DFT results

Task: estimate the r2SCAN+rVV10 result for ordered Hg0.5Cd0.5Se [P-4m2].
Answer: states at Fermi level with spin-orbit coupling 0.008 per eV per atom

Task: estimate the r2SCAN result for ordered Sr0.5Ca1.5Pt [Pmc21].
Answer: states at Fermi level with spin-orbit coupling 0.31 per eV per atom

Q: What does r2SCAN give for Zr4Si3Sb5 [P-4m2]?
A: The states at Fermi level with spin-orbit coupling is 0.30 per eV per atom.

Task: estimate the r2SCAN+rVV10 result for Ba5AuP [P21/m].
Answer: states at Fermi level with spin-orbit coupling 0.48 per eV per atom

Task: estimate the r2SCAN result for Cu2Ag3Au3 [Immm].
Answer: states at Fermi level with spin-orbit coupling 0.27 per eV per atom

Q: What does r2SCAN give for TiTaGe [P-62m]?
A: The states at Fermi level with spin-orbit coupling is 0.58 per eV per atom.

Q: What does r2SCAN give for Sc2SnP [R-3m]?
A: The states at Fermi level with spin-orbit coupling is 0.36 per eV per atom.

Q: What does r2SCAN+rVV10 give for Y3Te2Se2 [C2/m]?
A: The states at Fermi level with spin-orbit coupling is 0.28 per eV per atom.

Q: What does r2SCAN+rVV10 give for Y6FeBi2 [P-62m]?
A: The states at Fermi level with spin-orbit coupling is 0.61 per eV per atom.

Task: estimate the r2SCAN result for Hf3Pt2Al4 [C2/m].
Answer: states at Fermi level with spin-orbit coupling 0.50 per eV per atom and cohesive energy with spin-orbit coupling 5.58 eV/atom

Task: estimate the r2SCAN result for Y2Au6Si3 [P-62m].
Answer: states at Fermi level with spin-orbit coupling 0.34 per eV per atom

Q: What does r2SCAN give for Sc6Sb3As2Te [C2/m]?
A: The states at Fermi level with spin-orbit coupling is 0.24 per eV per atom.

Task: estimate the r2SCAN result for CuAu6Sn [C2/m].
Answer: states at Fermi level with spin-orbit coupling 0.26 per eV per atom

Task: estimate the r2SCAN result for Ba2Pd6InBi [C2/m].
Answer: states at Fermi level with spin-orbit coupling 0.49 per eV per atom

Q: What does r2SCAN give for ZrTaFe [Imma]?
A: The states at Fermi level with spin-orbit coupling is 0.59 per eV per atom and the cohesive energy with spin-orbit coupling is 5.97 eV/atom.

Q: What does r2SCAN give for Mg4Au5Sn [P4/mmm]?
A: The states at Fermi level with spin-orbit coupling is 0.27 per eV per atom.

Q: What does r2SCAN give for LaTaNbRu2 [I-4m2]?
A: The states at Fermi level with spin-orbit coupling is 0.73 per eV per atom and the cohesive energy with spin-orbit coupling is 6.25 eV/atom.

Q: What does r2SCAN give for TaWPd6 [Pmm2]?
A: The states at Fermi level with spin-orbit coupling is 0.52 per eV per atom.

Q: What does r2SCAN+rVV10 give for InBi2 [P6/mmm]?
A: The states at Fermi level with spin-orbit coupling is 0.53 per eV per atom.

Q: What does r2SCAN give for HfTaSnC [P-3m1]?
A: The states at Fermi level with spin-orbit coupling is 0.32 per eV per atom.

Q: What does r2SCAN+rVV10 give for FeNbTe4 [Pmn21]?
A: The states at Fermi level with spin-orbit coupling is 0.30 per eV per atom.

Task: estimate the r2SCAN result for Hf4InAsN2 [P-6m2].
Answer: states at Fermi level with spin-orbit coupling 0.32 per eV per atom

Q: What does r2SCAN give for Sc2FeSnSi [C2/m]?
A: The states at Fermi level with spin-orbit coupling is 0.48 per eV per atom.

Task: estimate the r2SCAN result for HfCoGa [P-62m].
Answer: states at Fermi level with spin-orbit coupling 0.56 per eV per atom